Calculated properties

| crystal | space group | functional | remark | BaNbO3–SrNbO3 mixing energy (Pm-3m endmembers as reference) [meV atom⁻¹] |
|---|---|---|---|---|
| BaSrNb2O6 | Fm-3m | RPA@r²SCAN | doubtful: the cell and its end members may not have kept one structure | 2.505 |